## tetragonal PdVO4 in I41md
r²SCAN+rVV10 results
crystallographic density Dx: 6.03 g/cm3
energy above the lowest-energy combination of other phases: 60 meV per atom
crystal binding energy relative to isolated atoms: 5.09 eV atom⁻¹

## pyrite-type RuS2
PBE results
crystallographic density Dx: 6.09 g/cm3
energy above the lowest-energy combination of other phases: -314 meV per atom
crystal binding energy relative to isolated atoms: 4.86 eV atom⁻¹
experiment: density = 6.22 g/cm³ (laurite, from X-ray cell), cohesive energy = 4.87 eV per atom (heats of formation)

## rhombohedral TlSbTe2 in R-3m
rev-vdW-DF2 results
crystallographic density Dx: 7.14 g/cm3
energy above the lowest-energy combination of other phases: -29 meV per atom
experiment: density = 7.26 g/cm³

## RbNaCu2O4 in P21/m
r²SCAN+rVV10 results
crystallographic density Dx: 3.93 g/cm3
energy above the lowest-energy combination of other phases: 49 meV per atom
crystal binding energy relative to isolated atoms: 3.83 eV atom⁻¹